Simulation summary

We ran HSE06 on an O vacancy holding two H (charge +1; as two H on metals; the missing O was bonded to 1 In, 1 Ga and 1 Zn; nearest metals Zn at 1.7 Å, Ga at 2.0 Å, In at 2.3 Å, Ga at 2.8 Å and Zn at 3.6 Å) in amorphous InGaZnO_x (In/Ga/Zn molar ratio 2/1/1) (remark: not checked against measurements; a learned potential made the glass; the structure isn't a minimum in HSE06) and found that its energy with respect to the mean of the two adjacent charge states (positive means this state is never stable) is 2.44 eV.
We ran HSE06 on an O vacancy (charge +1; the missing O was bonded to 2 Ga and 1 Zn; nearest metals Zn at 1.9 Å, Ga at 2.1 Å, Ga at 2.3 Å, Ga at 3.5 Å and Zn at 3.8 Å) in amorphous gallium zinc oxide with an atomic Ga:Zn ratio of 2:1 (remark: not checked against measurements; a learned potential made the glass) and found that its energy with respect to the mean of the two adjacent charge states (positive means this state is never stable) is 1.98 eV.
We ran HSE06 on an O vacancy (charge +1; the missing O was bonded to 2 In and 1 Zn; nearest metals Zn at 1.7 Å, In at 2.1 Å, In at 2.1 Å, Zn at 2.9 Å and Zn at 3.2 Å) in amorphous indium zinc oxide with an atomic In:Zn ratio of 1:2 (remark: not checked against measurements; a learned potential made the glass) and found that its energy with respect to the mean of the two adjacent charge states (positive means this state is never stable) is 0.24 eV.
We ran HSE06 on an O vacancy (charge +1; the missing O was bonded to 1 In and 3 Zn; nearest metals In at 2.2 Å, Zn at 2.2 Å, Zn at 2.3 Å, Zn at 2.5 Å and Zn at 3.7 Å) in amorphous In-Ga-Zn oxide (In:Ga:Zn = 2:1:2) (remark: not checked against measurements; a learned potential made the glass; it may ionize in a larger cell) and found that its energy with respect to the mean of the two adjacent charge states (positive means this state is never stable) is 0.75 eV.
When an O vacancy (charge +1; the missing O was bonded to 2 In and 2 Zn; nearest metals In at 1.7 Å, Zn at 2.0 Å, Zn at 2.3 Å, Ga at 3.0 Å and In at 3.1 Å) in amorphous In-Ga-Zn oxide (In:Ga:Zn = 1:1:4) is calculated with HSE06 (remark: not checked against measurements; a learned potential made the glass), the energy with respect to the mean of the two adjacent charge states (positive means this state is never stable) is 0.45 eV.
We ran HSE06 on an O vacancy (charge +1; the missing O was bonded to 2 In and 1 Ga; nearest metals In at 1.9 Å, In at 2.2 Å, Ga at 2.9 Å, Ga at 3.2 Å and Zn at 3.2 Å) in underdense amorphous InGaZnO4 of density 5.53 g/cm³ (remark: not checked against measurements; a learned potential made the glass) and found that its energy with respect to the mean of the two adjacent charge states (positive means this state is never stable) is 0.36 eV.
When an O vacancy (charge +1; the missing O was bonded to 3 Ga; nearest metals Ga at 1.8 Å, Ga at 1.8 Å, Ga at 1.9 Å, Ga at 3.4 Å and Ga at 3.5 Å) in amorphous Ga2O3 is calculated with HSE06 (remark: not checked against measurements; a learned potential made the glass), the energy with respect to the mean of the two adjacent charge states (positive means this state is never stable) is 0.46 eV.
We ran HSE06 on an O vacancy (charge +1; the missing O was bonded to 4 Zn; nearest metals Zn at 1.9 Å, Zn at 2.0 Å, Zn at 2.3 Å, Zn at 2.5 Å and Zn at 2.6 Å) in amorphous In-Ga-Zn oxide (In:Ga:Zn = 1:3:6) (remark: not checked against measurements; a learned potential made the glass; it may ionize in a larger cell) and found that its energy with respect to the mean of the two adjacent charge states (positive means this state is never stable) is 0.25 eV.